PBE0@PBE predicts that Ru4Ge3Si [R3] (-0.5% biaxial strain in the (0001) plane) (remark: doubtful: the step to a band edge, which was taken from another method's bands, may not hold here) has a calculated E_g of 0.75 eV.